Calculated properties

ordered Sn₀.₅Ge₀.₅S (Pmc2₁) (at the lattice parameters of SnGeSe₂) was studied in rev-vdW-DF2 (remark: doubtful), where its harmonic average of the effective mass of holes over crystal directions equals 0.756 m_0.
monoclinic Li₂TiO₃ ((100) in-plane biaxial strain of -1%) was studied in DFT (PBEsol) (remark: doubtful), where its harmonic average of the effective mass of holes over crystal directions equals 1.512 m_0.
Within DFT (PBEsol), ordered In₀.₅Al₀.₅N (P3m1) (+1% equibiaxial strain in (0001), other strain components zero) is found to have a harmonic average of the effective mass of holes over crystal directions of 0.390 m_0, an E_strained − E_unstrained of 2.891 meV atom⁻¹ and a direction-averaged in-plane stress σ_ip (positive for tension) of 3.595 GPa.
Within r2SCAN meta-GGA, InGaAlN₃ (Cm) (remark: doubtful) is found to have a harmonic average of the effective mass of holes over crystal directions of 0.465 m_0.
Hf₂ZrSnSe₈ (I4̄2m) was studied in mBJ, where its harmonic average of the effective mass of holes over crystal directions equals 0.563 m_0.
Within PBE+D3(BJ), ordered Mg₀.₅Zn₀.₅Br₂ (P2/m) is found to have a harmonic average of the effective mass of holes over crystal directions of 1.125 m_0, an isotropic shear modulus μ (Hill approximation) of 11.46 GPa, an E_VRH of 29.24 GPa and a Poisson's ratio ν_H in the Hill approximation of 0.276.
YAl3O6 (R3) (on the lattice of InAl3O6) was studied in r2SCAN meta-GGA (remark: doubtful), where its harmonic average of the effective mass of holes over crystal directions equals 1.975 m_0.
hexagonal LiO (-0.5% [112̄0] uniaxial strain) was studied in DFT (PBEsol) (remark: doubtful), where its harmonic average of the effective mass of holes over crystal directions equals 2.642 m_0.
Within revPBE+D3(BJ), anti-Ruddlesden-Popper Sr4P2O (I4/mmm) (+4.5% biaxial strain in the (001) plane, other dimensions held) is found to have a harmonic average of the effective mass of holes over crystal directions of 0.510 m_0.
GeSi2O6 (C2) (+1.6% uniaxial strain along [001]) was studied in DFT-LDA (remark: doubtful), where its harmonic average of the effective mass of holes over crystal directions equals 3.541 m_0.
2H-GaAs was studied in GLLB-SC, where its harmonic average of the effective mass of holes over crystal directions equals 0.126 m_0. Measurements on GaAs (F-43m) find a hole mass of 0.5 m_e (averaged).
ordered HfSn₀.₅Si₀.₅O₄ (Cmm2) ((010) in-plane biaxial strain of -0.75%) was studied in mBJ, where its harmonic average of the effective mass of holes over crystal directions equals 2.485 m_0.
LaLuAl₂O₆ (I4̄2m) was studied in r2SCAN+D3(BJ), where its harmonic average of the effective mass of holes over crystal directions equals 1.136 m_0.
Sr₃Hf₂SnO₉ (P4/mmm) was studied in RPBE, where its harmonic average of the effective mass of holes over crystal directions equals 1.387 m_0.
ordered Ga₀.₂₅In₀.₂₅Al₀.₅N (P4/mmm) (pressurized to 4 GPa) was studied in AM05 (remark: doubtful), where its harmonic average of the effective mass of holes over crystal directions equals 0.432 m_0.
Ba₂PbGeF₁₂ (C2/m) was studied in SCAN, where its harmonic average of the effective mass of holes over crystal directions equals 3.284 m_0.
Na2CuF4 (P21/c) was studied in r2SCAN meta-GGA (remark: doubtful), where its harmonic average of the effective mass of holes over crystal directions equals 7.474 m_0.
CdZn4S5 (P3m1) (-2% biaxial strain in the (0001) plane) was studied in DFT (PBEsol), where its harmonic average of the effective mass of holes over crystal directions equals 0.588 m_0, its E_strained − E_unstrained equals 7.703 meV atom⁻¹ and its direction-averaged in-plane stress σ_ip (positive for tension) equals -2.919 GPa.
Within DFT (PBE), ZnS (R3m) (+3% shear strain between [11-20] and [0001]) is found to have a harmonic average of the effective mass of holes over crystal directions of 0.428 m_0, an E_strained − E_unstrained of 1.603 meV atom⁻¹ and a shear stress of 0.846 GPa. In the lab, unstrained ZnS (wurtzite, P63mc) shows a hole mass of 0.6 m_e.
ordered Mg₀.₂₅Cd₀.₂₅Zn₀.₅O (P3m1) ((0001) in-plane biaxial strain of -0.5%) was studied in DFT (PBE), where its harmonic average of the effective mass of holes over crystal directions equals 0.505 m_0, its E_strained − E_unstrained equals 0.439 meV atom⁻¹ and its direction-averaged in-plane stress σ_ip (positive for tension) equals -0.896 GPa.
Within DFT (PBE), Ga₇P₆As (Imm2) (-1% [100] uniaxial strain) is found to have a harmonic average of the effective mass of holes over crystal directions of 0.201 m_0, an E_strained − E_unstrained of 0.945 meV atom⁻¹ and a σ_uniaxial (tensile > 0) of -1.316 GPa.
Ga₄Al₃As₆P (I4̄m2) was studied in DFT (PBEsol), where its harmonic average of the effective mass of holes over crystal directions equals 0.169 m_0.
delafossite AgTaN₂ (R3̄m) ((112̄0) in-plane biaxial strain of +1%) was studied in DFT (PBE), where its harmonic average of the effective mass of holes over crystal directions equals 0.338 m_0, its E_strained − E_unstrained equals 3.246 meV atom⁻¹ and its direction-averaged in-plane stress σ_ip (positive for tension) equals 3.890 GPa.
ordered In₀.₅Ga₀.₅S₀.₅Te₀.₅ (Pm) ((001) in-plane biaxial strain of +2.4%) was studied in DFT (PBE) (remark: doubtful), where its harmonic average of the effective mass of holes over crystal directions equals 1.029 m_0.
Within DFT (PBEsol), GeC₇ (P4̄3m) (+1% equibiaxial strain in (001), other strain components zero) is found to have a harmonic average of the effective mass of holes over crystal directions of 0.341 m_0, an E_strained − E_unstrained of 3.616 meV atom⁻¹ and a direction-averaged in-plane stress σ_ip (positive for tension) of 8.153 GPa.
Within DFT (PBEsol), GeHfO4 (Cmmm) is found to have a harmonic average of the effective mass of holes over crystal directions of 1.632 m_0, an isotropic shear modulus μ (Hill approximation) of 115.8 GPa, an E_VRH of 297.1 GPa, a Poisson's ratio ν_H in the Hill approximation of 0.283 and a longitudinal sound velocity v_l (polycrystalline) of 6.921 km/s.
Within DFT (PBE), GeZn₂O₃ (P3m1) is found to have a harmonic average of the effective mass of holes over crystal directions of 1.985 m_0.
Within DFT (PBEsol), SrTiO3 (P63/mmc) (+1.2% biaxial strain in the (0001) plane) is found to have a harmonic average of the effective mass of holes over crystal directions of 1.472 m_0, an E_strained − E_unstrained of 3.272 meV atom⁻¹ and a direction-averaged in-plane stress σ_ip (positive for tension) of 3.587 GPa.
ScAlN2 (R-3m) (+3% uniaxial strain along [11-20], other dimensions held) was studied in DFT (PBEsol), where its harmonic average of the effective mass of holes over crystal directions equals 0.480 m_0, its E_strained − E_unstrained equals 12.20 meV atom⁻¹ and its σ_uniaxial (tensile > 0) equals 12.96 GPa.
Within GLLB-SC, Ca₃In₂N₄ (C2/c) is found to have a harmonic average of the effective mass of holes over crystal directions of 0.671 m_0.
Within DFT (PBE), WSO₆ (P4mm) (remark: doubtful) is found to have a harmonic average of the effective mass of holes over crystal directions of 1.465 m_0.
YScAlN3 (Imm2) (at 8 GPa) was studied in SCAN, where its harmonic average of the effective mass of holes over crystal directions equals 0.433 m_0.